Task: estimate the rVV10 result for S2Se4Sn2V (P3m1) (at the lattice parameters of TaSn2S2Se4).
Answer: net magnetization 0.1 μB/atom

Q: What does optPBE-vdW give for NiO3Sr2 (Immm)?
A: The net magnetization is 0.0 μB/atom.

Q: What does PBEsol+SOC give for W3Fe5 (P4/mmm) (at 1.5 GPa)?
A: The net magnetization is 1.2 μB/atom.

Task: estimate the DFT-LDA result for AlCu2Mo (P63/mmc).
Answer: net magnetization 0.0 μB/atom

Task: estimate the DFT-LDA result for NbRhCo4 (F-43m).
Answer: net magnetization 0.9 μB/atom

Q: What does HSE give for Sr2Ag2CoO2S2 (I4/mmm)?
A: The net magnetization is 0.3 μB/atom.

Task: estimate the AM05 result for CrLa2MoO8 (C2) ([001] axis strained by +3%, remaining dimensions unchanged).
Answer: net magnetization 0.2 μB/atom

Q: What does r²SCAN give for Al2FeIr3 (P-3m1)?
A: The net magnetization is 0.7 μB/atom.